r2SCAN+rVV10 gives Ca3Te2 (R-3m) an area-normalized exfoliation energy of 82.6 meV/Å^2, a per-atom exfoliation energy of 275 meV atom⁻¹, an exfoliation energy relative to a lower-energy bulk stacking of 84.7 meV/Å^2, a monolayer DOS at EF of 0.68 per eV per atom and a Φ_monolayer of 3.72 eV.
r2SCAN gives the (10-11) surface of Ti2GeC MAX phase (P63/mmc) (ending in Ti over C and, on the other side, ending in Ge over Ti and C) an averaged surface energy E_surf of 2.09 J/m^2 and an azimuthally averaged mean surface stress (tensile > 0) of 2.1 N/m.
r2SCAN predicts that TmAu2(110) surface (I4/mmm) (top layer TmAu2, then TmAu2) has a mean tensile surface stress (τ11 + τ22)/2 of 1.7 N/m.
r2SCAN+rVV10 gives Mg4MnTe4Se(110) surface (I-4) (top layer half a plane of Te, then Mg, from the bulk band edges) an ionization potential (IP) of 6.17 eV.
DD-RSH-CAM predicts that a La dopant on a Ba site (La_{Ba}) in BaAg2SnSe4 (I222) has a (+1/-1) transition level above the valence band of 1.12 eV and a (+1/-1) transition level below the conduction band of 0.17 eV.
r2SCAN predicts that La2YMg6(0001) surface (P6/mmm) (top layer La2Y, then 6 Mg and, on the other side, top layer 6 Mg, then La2Y) has an averaged surface energy E_surf of 0.91 J/m^2 and an azimuthally averaged mean surface stress (tensile > 0) of 0.6 N/m.
r2SCAN with HSE06 band edges predicts that Zr on Lu's site in scheelite-type LuVO4 (I41/a) (in the growth that favours it most) (remark: further charges may be stable) has a midgap formation energy of -0.75 eV.
r2SCAN predicts that Ba4YMn3O12(10-11) surface (R-3m) (top layer Y, then Ba) has a work function φ of 1.63 eV.